DFT results

- Ga₄SnSb₂Te (I4̄2m), temperature: 900, bands: hse06: Boltzmann transport with scattering in proportion to the density of states (r2SCAN's bands fitted to HSE06's, with spin-orbit coupling) S (undoped, T = 900 K, τ⁻¹ ∝ DOS) -342 uV/K